r2SCAN meta-GGA predicts that GaCrS3 (C2/c) has an average atomic basin volume of gallium from Bader analysis of 12.4 Å3, an average atomic basin volume of chromium from Bader analysis of 9.8 Å3 and an average atomic basin volume of sulfur from Bader analysis of 23.9 Å3.
r2SCAN meta-GGA predicts that CrZn12 (I4/mmm) has a saturation magnetic polarisation Js of 0.20 T and a spin polarization at the Fermi level of 8 %.
r2SCAN meta-GGA predicts that AlGa3Zn2 (P21/m) has a CIE 1976 lightness of 89, a CIELAB red-green coordinate a* of 2, a CIE 1976 b* coordinate of -2 and a C*ab of 3.
r2SCAN meta-GGA predicts that Ag3IrCl6F2 (C2/m) has a calculated band gap Eg of 0.00 eV.
r2SCAN meta-GGA gives Co3PtSc2 (R-3m) a saturation magnetic polarisation Js of 0.44 T and a spin polarization at the Fermi level of -26 %.
r2SCAN meta-GGA gives K3B6O10Br (R3m) an electron effective mass in the ab plane of 0.53 m_e and an electron effective mass along c of 0.49 m_e.
r2SCAN meta-GGA gives Bi6MgO15P2 (C2) a 6s-projected electron count per Bi site in the occupied bands of 1.8, a centroid of the occupied Bi 6s PDOS (E_VBM = 0) of -7.96 eV, a 6p-projected electron count per Bi site in the occupied bands of 1.3, a centroid of the occupied Bi 6p PDOS (E_VBM = 0) of -3.40 eV, a 3p-projected electron count per P site in the occupied bands of 1.0 and a centroid of the occupied P 3p PDOS (E_VBM = 0) of -4.94 eV.
r2SCAN+rVV10 shifted to the HSE06 gap gives Cl6LiNpRb (P-31c) a direct absorption edge (α = 1 μm⁻¹) of 3.74 eV, a calculated offset of the absorption onset above the band gap of 0.01 eV, a direct absorption edge (α = 10 μm⁻¹) of 4.95 eV, a direct absorption coefficient at 589 nm of 0.00 per μm and a limiting efficiency of a 0.5-micrometre-thick solar cell based on the direct absorption spectrum of 0.3 %.
r2SCAN+U gives CaFeO5Ta (C2/c) a ΔEf of -2.84 eV per atom.
r2SCAN+U gives La2MnO12Ra2W2 (R-3m) a me* (DOS) of 3.7 m_e, a CB effective density of states at 300 K of 1.8e+20 per cm³, an energy distance to the next-lowest conduction band with the same spin orientation of 0.05 eV, an effective mass of a hole (m*h) of 3.5 m_e, a mdh* of 7.0 m_e and an effective density of states at the valence band edge at 300 K of 4.6e+20 per cm³.
r2SCAN meta-GGA predicts that CaPd15Y4 (P4/mmm) has a spectral reflectance R(λ) at 450 nm of 56 %, a spectral reflectance R(λ) at 550 nm of 49 %, a spectral reflectance R(λ) at 633 nm of 41 % and a spectral reflectance R(λ) at 650 nm of 41 %.
r2SCAN meta-GGA gives BaCuF7Mg (P21/c) a Cu quadrupolar coupling magnitude of 10.9 MHz, a position of the highest-frequency peak in the copper NQR spectrum of 5.46 MHz, an electric field gradient Vzz at Mg of -1.35 ×10²¹ V/m², an EFG asymmetry parameter η at the Mg site of 0.09, a Mg quadrupolar coupling magnitude of 6.48 MHz and a position of the highest-frequency peak in the magnesium NQR spectrum of 1.94 MHz.
r2SCAN+U gives FrNiPdF5 (Imma) a Ni-site μ_spin magnitude (incl. SOC) of 1.74 μB.
r2SCAN meta-GGA predicts that Hf2Mn2Al (P4/mbm) has an atomic volume of 17.4 Å^3/atom.
r2SCAN meta-GGA predicts that AgLa3Si2 (Pnma) has a N(EF) of 0.38 per eV per atom.
r2SCAN+rVV10 predicts that Au5Bi2Sb2 (C2/m) has a ratio of absorption cross-section to particle volume for a small sphere suspended in water at wavelengths of 400 to 700 nm of 14 μm²/μm³ and a ratio of absorption cross-section to particle volume for a small sphere suspended in water at wavelengths of 700 to 1350 nm of 2.8 μm²/μm³.